r²SCAN run on CeZnAsO [P4/nmm] finished: Bader partial charge averaged over Ce sites = 2.00 e, Bader partial charge averaged over Zn sites = 0.51 e, Bader partial charge averaged over As sites = -1.18 e, Bader partial charge averaged over O sites = -1.33 e
r2SCAN+rVV10 run on Pb₂Fe(CN)₆ [P3̄] finished: Bader partial charge averaged over Pb sites = 1.47 e, Bader partial charge averaged over Fe sites = 1.05 e, Bader partial charge averaged over C sites = 0.87 e, Bader partial charge averaged over N sites = -1.53 e
r²SCAN run on Na4AlSbO6 [C2] finished: Bader partial charge averaged over Na sites = 0.86 e, Bader partial charge averaged over Al sites = 2.57 e, Bader partial charge averaged over Sb sites = 2.95 e, Bader partial charge averaged over O sites = -1.49 e
r²SCAN run on Fe₂Al [C2/m] finished: Bader partial charge averaged over Fe sites = -0.54 e, Bader partial charge averaged over Al sites = 1.08 e
r2SCAN+rVV10 run on C19H14Cl3N2ORh [P-1] finished: Bader partial charge averaged over N sites = -1.29 e, Bader partial charge averaged over H sites = 0.09 e, Bader partial charge averaged over Rh sites = 0.67 e, Bader partial charge averaged over C sites = 0.16 e, Bader partial charge averaged over O sites = -1.19 e, Bader partial charge averaged over Cl sites = -0.36 e
r²SCAN run on BaFePu2N4 [Cmcm] finished: Bader partial charge averaged over Ba sites = 1.37 e, Bader partial charge averaged over Fe sites = 1.13 e, Bader partial charge averaged over Pu sites = 1.95 e, Bader partial charge averaged over N sites = -1.60 e
r²SCAN run on ZnHfN₂ [I4̄2d] finished: Bader partial charge averaged over Zn sites = 1.08 e, Bader partial charge averaged over Hf sites = 2.30 e, Bader partial charge averaged over N sites = -1.69 e
r²SCAN run on LaRhZn [Pnma] finished: Bader partial charge averaged over La sites = 1.35 e, Bader partial charge averaged over Rh sites = -1.26 e, Bader partial charge averaged over Zn sites = -0.09 e
r2SCAN+U run on ZnCoGeO4 [P4122] finished: Bader partial charge averaged over Zn sites = 1.35 e, Bader partial charge averaged over Co sites = 1.38 e, Bader partial charge averaged over Ge sites = 2.51 e, Bader partial charge averaged over O sites = -1.31 e
r2SCAN+rVV10 run on CsAuO [I4/mmm] finished: Bader partial charge averaged over Cs sites = 0.82 e, Bader partial charge averaged over Au sites = 0.23 e, Bader partial charge averaged over O sites = -1.05 e
r2SCAN+rVV10 run on C7H7CaNO6 [C2/c] finished: Bader partial charge averaged over Ca sites = 1.65 e, Bader partial charge averaged over C sites = 0.65 e, Bader partial charge averaged over O sites = -1.29 e, Bader partial charge averaged over N sites = -1.35 e, Bader partial charge averaged over H sites = 0.41 e
r²SCAN run on SrCaLa₂Ir [P4/mmm] finished: Bader partial charge averaged over Sr sites = 0.66 e, Bader partial charge averaged over Ca sites = 1.21 e, Bader partial charge averaged over La sites = 0.42 e, Bader partial charge averaged over Ir sites = -2.72 e